Computed values

[ωB97M-V//ωB97X-D3(BJ)] gas-phase dissociation Bi(vinyl)⁺ → Bi⁺ + C2H3 (remark: not checked against measurements; an atom's spin-orbit lowering may be too small): dissociation energy (T = 0 K) = 1.97 eV
[HSE06 on r²SCAN geometries] Ti2CN (space group I41/amd), vacancy-mediated migration of Co, alloy with ordered site occupancy, diffusing atom at a Ti lattice site, forming a pair with a missing Ti atom (remark: not checked against measurements; a hybrid on so coarse a k-mesh is unreliable in a metal; activation energies built on it missed their lab check): activation energy for migration in three dimensions = 3.51 eV
[HSE06 on r²SCAN+rVV10 geometries] unsupported 6-cation-layer Hf0.5Zr0.5O2 (110) slab cleaved from the tetragonal P42/nmc phase, indexing cell 3.6 × 3.6 × 5.2 Å, alternate-plane Hf/Zr order, substitution per face: 2 × (2 F for one O) per 26 Å² (remark: not checked against measurements; it may have no barrier to the lower form; only metastable; the k-mesh can miss a band edge): Eea relative to the bulk conduction-band edge (mean of both sides) = 3.15 eV
[transition-state theory on HSE06-D3(BJ)//r²SCAN+rVV10] amorphous SiO2 with 4.1 F per nm², reaction aniline → NHPh* + H* (by N-H scission, opening one of the surface's Si-O bonds), 1.45 nm² cell, gas at 10 Pa (remark: r2SCAN+rVV10 missed its lab check on sticking probabilities; one patch of a glass that a learned potential made; the product can fall back, so it assumes a further step that takes 1 s; the slab has a lower form; with estimated vibrations): log10 of the site-normalised net rate (s⁻¹) at 150 °C, parallel reactions not considered = -9.7, log10 of the site-normalised net rate (s⁻¹) at 250 °C, parallel reactions not considered = -10.5, log10 of the site-normalised net rate (s⁻¹) at 350 °C, parallel reactions not considered = -11.1, log10 of the site-normalised net rate (s⁻¹) at 450 °C, parallel reactions not considered = -11.5
[LAK on r²SCAN geometries] amorphous InGaZnO4 with a low mass density of 5.24 g cm⁻³, O atom (neighbours Ga at 1.82 Å (which has 4 O), In at 2.10 Å (4 O), In at 2.12 Å (5 O); 3.36 Å from the defect) at an O vacancy holding one H (charge 0; as H on metal; the missing O was bonded to 1 In and 2 Zn; nearest metals Zn at 1.8 Å, In at 1.9 Å, Zn at 2.1 Å, Zn at 2.5 Å and Zn at 3.2 Å) (remark: not checked against measurements; a learned potential made the glass; this form is never the stable one in HSE06): ¹⁷O isotropic hyperfine coupling constant = -57.2 MHz, oxygen-17 principal hyperfine parameter A of smallest magnitude = -46.8 MHz, intermediate-magnitude principal value of the ¹⁷O hyperfine tensor = -47.0 MHz, ¹⁷O HFC tensor principal value of greatest magnitude = -77.7 MHz
[transition-state theory on r²SCAN+rVV10] amorphous Al2SiO5, reaction Si-O + H2O → Si-OH + H-O of one molecule with one Si-O bond, at one 1.66 Å bond picked as typical, with the attacked Si bonded to 4 O, and the leaving O to 1 Si and 2 Al at angles of 106° and 116° to the bond (remark: not checked against measurements; a learned potential made the glass; other bonds change too; the highest of 2 saddles; includes the molecule's move from another atom, where it may react more easily; rough, as the saddle's unstable mode wasn't resolved; the attacked bond doesn't fully break; a higher saddle may lie on the way; no tunnelling or back reaction): log10 of the attempt frequency in s⁻¹ at 25 °C, including the zero-point energy factor = 14.2, log10 of the attempt frequency in s⁻¹ at 400 °C, including the zero-point energy factor = 13.8, log10 of the attempt frequency in s⁻¹ at 900 °C, including the zero-point energy factor = 13.8
[r²SCAN+rVV10//rev-vdW-DF2] overlayer of C atoms on the mixed Si/Ti termination of C54-type TiSi2(131) (axes chosen so that a < b < c), surface cell area 1.11 nm² (remark: not checked against measurements; the surface itself rearranges; may be far too high, as forms that rebuild the surface were set aside): E_form per adsorbate (mean, 10.0 nm⁻², reference states CH4(g), H2(g)) = 2.07 eV
[PBE0-D3(BJ)/SMD//B3LYP-D4 with 12 explicit outer waters] the aqueous equilibrium [Cu(H2O)6]²⁺ + C5H7NO4²⁻ ⇌ [Cu(C5H7NO4)(H2O)3] + 3 H2O, ligand, in any protonation state: L-glutamate (remark: the same calculation in ωB97M-V/SMD missed its lab check; the method's mean absolute error on like measurements is 2.2 log units): base-10 logarithm of the binding constant K at 25 °C = 12.2
[optB88-vdW//rev-vdW-DF2] CH3CH2CH* → CH3CH2C* + H* on the Al-terminated θ-CuAl2(001) surface (remark: the same calculation in rev-vdW-DF2 missed its lab check; the surface itself rearranges): transition-state energy relative to the adsorbed reactant = 1.35 eV
[HSE06 hybrid DFT] oxygen vacancy in amorphous In–Zn–O (In:Zn = 1:5) (remark: a learned potential made the glass; not checked against measurements): σ over sites of the lowest single-hop barrier for vacancy migration, charge +2 = 0.36 eV
[r2SCAN meta-GGA] silicon (Si), substitutional Ge impurity complexed with C at an interstitial site, charge -1, Cs symmetry, local vibrational mode: the highest of 2: fractional contribution of the defect's carbon atom to the kinetic energy of the mode = 0.82, kinetic energy fraction of the mode localized on a Si neighbor at 1.79 Å from the defect C = 0.09, kinetic energy fraction of the mode localized on a Si neighbor at 1.80 Å from the defect C = 0.05, kinetic energy fraction of the mode localized on a Si neighbor at 1.76 Å from the defect C = 0.04, angle of the mode eigenvector to a ⟨111⟩ axis at the defect's carbon atom = 14 °
[LAK on r²SCAN geometries] GaN:Be (P6_3mc, N_Be = 9.2×10²⁰ cm⁻³, substitutional on 2.08% of the Ga sublattice), periodic neutral impurities, r2SCAN lattice of the undoped host, spin-orbit coupling neglected (remark: not checked against measurements): scattering potential of the dopant for valence band holes (product of cell volume and r.m.s. matrix element, wave vector change 0.61 Å⁻¹, 0.17 eV from the band edge) = 27 eV Å³
[CCSD(T)//PBE0-D3(BJ)] gas-phase reaction Al(EtCp)(CH3)2 → Al(CH3)3 + cyclo[C(CH2)CHCHCHCH] (remark: the same calculation in ωB97M-V missed its lab check on main-group barriers; a bond opens before this saddle, over an unknown barrier): ΔH‡(298 K), single step = 192.9 kJ/mol
[r2SCAN meta-GGA] molybdenum phosphide (MoP) (space group P-6m2), freestanding [2-1-10]-oriented nanowire, 0.95 nm in diameter,, 16 atoms per unit cell, composition Mo8P8 (remark: magnetic here, unlike the bulk, perhaps spuriously): average bond length change upon relaxation from the ideal cut = -1.2 %, max. NW cross-sectional width (nucleus to nucleus) = 8.9 Å
[transition-state theory on rev-vdW-DF2//r²SCAN+rVV10] bare TiN(100), reaction Ru(dmbd)(CO)3 → Ru(CO)3* + dmbd* (Ru(dmbd)(CO)3 = tricarbonyl(2,3-dimethylbutadiene)ruthenium) at a full inhibitor layer of trimethoxy(propyl)silane (bound by Si(nPr)(OMe)3 → SiC5H13O2* + CH3O*; 1.7 per nm²), less one molecule per cell,, 1.78 nm² cell, gas at 10 Pa (remark: not checked against measurements; an unconfirmed saddle; with estimated vibrations): kB T² d ln k/dT for the reaction from the adsorbed state at 250 °C = 1.11 eV, log10 of the rate constant from the adsorbed state in s⁻¹ at 250 °C = 2.4, base-10 logarithm of the reactive sticking coefficient, 250 °C = -6.7
[B3LYP-D4/C-PCM] aqueous Si(GeH3)(OH)2-GeH3 + NH3 reaction (Si–Ge cleavage, SiGe cluster model), associative pathway, 3 additional explicit waters, etchant concentration 1 mol/L (remark: this method missed its lab check; ωB97M-V's barriers for Ge and SiGe are far above those from measured etch rates): Gibbs free energy at 25 °C of the upper point relative to the lower point (points taken from the ωB97M-V barrier) = 63.2 kJ/mol
[r²SCAN-D4//PBE0-D3(BJ)] the gas-phase reaction Al(CH3CH(CH2)CH3)2(acac) → Al(CH3CH(CH2)CH3)(acac) + CH3CH(CH2)CH3, acac: acetylacetonate (remark: not checked against measurements): molar enthalpy of reaction at 298 K = 287.4 kJ/mol
[rev-vdW-DF2] reaction RhCp(CO)2* → Rh(CO)2* + (Cp)* on Rh(111) precovered with 1.3 (Cp) per nm², surface cell area 1.57 nm² (remark: this method missed its lab check on clean surfaces' barriers; DFT didn't follow the whole path; the clean surface's value is doubtful): change in transition-state energy from the clean surface, with both energies relative to the gas = 0.04 eV
[harmonic transition-state theory on optB88-vdW//rev-vdW-DF2] the reaction CH3CH2CH2* → CH3CHCH2* + H* on Si-terminated IrSi(011) (axes b < a < c) (remark: the same calculation in rev-vdW-DF2 missed its lab check on barriers): log10 of the forward rate constant in s⁻¹ at 200 °C = 2.5, log10 of the forward rate constant in s⁻¹ at 300 °C = 4.4, log10 of the forward rate constant in s⁻¹ at 400 °C = 5.7, base-10 logarithm of the per-site reverse rate constant in s⁻¹ at 300 °C and unit coverages = 8.7
[RPBE ΔSCF on r²SCAN+rVV10 geometries] clean Co(0001), Cl atom (bonded to 3 Co of the surface; one of 2 alike) of the adsorbed product of the step MoCl4* → MoCl3* + Cl* (earlier: MoCl5 dissociates at its bond to Cl), surface coverage 1.19 nm⁻² (remark: its lab check passed, but had no case like this; the product may have lower forms): binding energy Eb of the chlorine 2p3/2 level with respect to the Fermi energy after calibration to one experimental line = 198.60 eV
[HSE06 on r²SCAN geometries] amorphous mixed oxide of indium, gallium and zinc in the atomic proportions 1:2:1, Ga atom (neighbours O at 1.86, 1.87 and 1.94 Å; H at 2.19 Å; nearest metal Zn at 2.72 Å; 1.88 Å from the defect) with the most spin in its sphere at an O vacancy holding one H (charge 0; as H on metal; the missing O was bonded to 2 In and 1 Ga; nearest metals Zn at 1.7 Å, Ga at 1.9 Å, In at 2.4 Å, In at 2.5 Å and In at 3.8 Å) (remark: a learned potential made the glass; it may ionize in a larger cell; this form is never the stable one in HSE06): s contribution to the local spin moment in the PAW sphere = 0.132 electrons, p contribution to the atom's net spin in its projector augmented-wave (PAW) sphere = 0.093 electrons, atomic d spin population ρd within the PAW radius = 0.006 electrons
[r²SCAN+rVV10] two-monolayer pseudomorphic Ag film on Mo(110) (remark: the added element's arrangement is assumed): Ag d-band center relative to EF, topmost layer = -4.47 eV
[r²SCAN+rVV10] Cu4 on S-deficient monolayer MoS2 (freestanding, one S vacancy per 16 top S sites), most stable structure that is 3D or stands on the surface: minimum Cu-Cu interatomic distance in the cluster = 2.35 Å, shortest interatomic distance to S in the surface = 2.29 Å, cluster charge by Bader (QTAIM) partitioning = 0.85 e, Σm_Hirshfeld over the cluster atoms (spin only) = 0.0 μ_B, E_adh, frozen free-cluster reference (positive = bound) = 6.40 eV
[ωB97M-V//ωB97X-D3(BJ)] the gas-phase dissociation Si(CF3)F → SiF + CF3 (remark: not checked against measurements): 0 K bond dissociation energy = 3.13 eV
[rev-vdW-DF2] reaction Al(CH3CH(CH2)CH3)(EtCp)* → Al(EtCp)* + CH3CH(CH2)CH3* on Al/Co-terminated CoAl(110) (remark: this method puts whole depositions too far uphill; the program warned about an electronic state): reaction energy for separately adsorbed reactants and products = 0.22 eV
[r2SCAN meta-GGA] TaRhTe4 (space group Pmn21), r²SCAN geometry, a < b < c setting (remark: without dispersion, so weakly bound layers or chains may lie too far apart; its Fermi surface is small, so slight doping could change this greatly): Sharvin conductance per unit area through the (001) plane = 0.0225 ×10¹⁵ S/m², Sharvin conductance per unit area through the (100) plane = 0.0619 ×10¹⁵ S/m², Sharvin conductance per unit area through the (010) plane = 0.0199 ×10¹⁵ S/m², Sharvin conductance per unit area through the (110) plane = 0.0596 ×10¹⁵ S/m², Sharvin conductance per unit area through the (101) plane = 0.0605 ×10¹⁵ S/m², Sharvin conductance per unit area through the (011) plane = 0.0220 ×10¹⁵ S/m²
[r2SCAN meta-GGA] As_2O≡Ga• centre near the interface of Al2O3 on cation-terminated In0.5Ga0.5As(001), 0.5 Å into the In0.5Ga0.5As from interface 2, the lower cation-terminated (001) face of In0.5Ga0.5As against Al2O3, total charge 0, reaction: Ga-H + H2O → Ga-OH + H2 (remark: one path at one site in one model; an end point may not be fully relaxed; the path dips below its end; the products have a lower arrangement; not checked against measurements): reaction energy (negative = exothermic) = 0.34 eV
[r²SCAN on r²SCAN+rVV10 geometries] bare NiSi(010), in the setting Pnma, whose b is the shortest axis, surface Ni atom (bonded to 4 Si, and to C and Al of the adsorbate; 0.2 Å above the adsorbate-free surface's top heavy atom) beside reacted AlEt3 (split into C4H10Al (on Ni) and C2H5 (on Si)), coverage 0.89 per nm² (remark: the thin slab distorts; the surface is metastable, as it has a lower form; other products may be lower): atoms-in-molecules (AIM) charge on Ni in the ground state = -0.54 e, Bader charge on core-ionised Ni, counting the hole's positive charge = -0.12 e
[optB88-vdW//rev-vdW-DF2] the reaction Ru(Me-amd)2(CO)2* + H* → Ru(Me-amd)(CO)2* + HMe-amd* on Ru/Si-terminated CsCl-type RuSi(110), HMe-amd: N,N'-dimethylacetamidine, Me-amd: N,N'-dimethylacetamidinate (remark: the same calculation in rev-vdW-DF2 missed its lab check; the saddle is only one stage's, and another may be higher; DFT didn't follow the whole path): activation barrier from reactants adsorbed at infinite separation = 0.38 eV
[r²SCAN+rVV10] initially bare Si0.5Ge0.5(100), with buckled dimers (p(2×2)), after adsorbing 9.8 F per nm², 1.23 nm² surface cell (remark: a rebuilt layer, which a real surface needn't reach; one random arrangement of the alloy): mean Bader charge of lifted surface Si bonded to 3 F from the added atoms, before modification = 0.12 e, average Bader atomic charge after the modification, for lifted surface Si bonded to 3 of the added F = 2.65 e
[r²SCAN+rVV10] short-circuited metal-insulator-metal stack (metal: Al(111), insulator: wurtzite Al0.67Sc0.33N(0001)), 8 cation planes thick, ordered alloy with zigzag chains of the rarer cation, fcc Al strained to fit the film, abrupt single-domain model, with 1/3 F added for each outermost cation at its top interface, polarized away from the top interface, planes counted from the interface that the polarization points away from (remark: not checked against measurements; an electrode reconstructed): layer-projected DOS at the Fermi energy, cation layer 1 = 0.0047 per eV per cation, layer-projected DOS at the Fermi energy, cation layer 2 = 0.00076 per eV per cation, layer-projected DOS at the Fermi energy, cation layer 3 = 7.5e-05 per eV per cation, layer-projected DOS at the Fermi energy, cation layer 4 = 2.6e-05 per eV per cation, layer-projected DOS at the Fermi energy, cation layer 5 = 0.00011 per eV per cation, layer-projected DOS at the Fermi energy, cation layer 6 = 0.00046 per eV per cation
[PBEsol (partly with r²SCAN force constants) + T-matrix and Boltzmann transport] rutile stannic oxide (space group P42/mnm), Pt-for-Sn substitution, defect charge q = 0, n_def = 1 × 10^20 cm^-3, orientation-averaged (remark: the same calculation in r2SCAN missed its lab check): κL at 200 K = 53.2 W/(m K), κL at 400 K = 24.7 W/(m K), κL at 600 K = 16.0 W/(m K)